Calculated properties

Calculations on the Zr-Mo-Co compound Zr2Mo3Co [R-3m, #166] with r2SCAN yield a ρλ figure of merit along the worst transport axis of 27.4 ×10⁻¹⁶ Ω m². With r2SCAN, we obtain for Y2WCrSi2C [Cm, #8] an elastic stiffness C44 of 116 GPa, an elastic stiffness C55 of 85.9 GPa, an elastic stiffness C66 of 87.4 GPa, an elastic stiffness C15 of 30.3 GPa, an elastic stiffness C25 of -1.3 GPa and an elastic stiffness C35 of -3.0 GPa. With r2SCAN+U+rVV10, we obtain for (H3O)Fe(H5O2)F5·2H2O [Pc, #7] a V/N of 8.5 Å³/atom. Calculations on the scandium molybdenum boride Sc2MoB6 [P6/mmm, #191] with r2SCAN yield a nearest-neighbour B–B distance of 1.76 Å, a first-neighbor distance r(Mo–B) of 2.45 Å and a first-neighbor distance r(Sc–B) of 2.47 Å. With r2SCAN, we obtain for the hafnium carbide Hf2C [R-3m, #166] an unscreened Drude ħω_p of 4.19 eV, a lowest principal unscreened plasma frequency of 3.64 eV, an energy of the lowest plasmon mode of 18.40 eV, a −ε1/ε2 at 633 nm of 0.11, a fraction of incident sunlight absorbed by an opaque specimen of 48 % and a visible light transmittance of a 10 nm film of 36 %. Calculations on EuBi2O4Cl [P4/mmm, #123] with r2SCAN yield an electron effective mass of 21.00 m_0. With r2SCAN, we obtain for the Ti-Ta-Fe-Al compound TiTa2Fe8Al [P3m1, #156] a V/N of 13.1 Å³/atom. Calculations on the cesium lithium gallium selenide Cs2Li3GaSe4 [Ibam, #72] with r2SCAN yield a r2SCAN band gap before spin-orbit correction of 3.27 eV.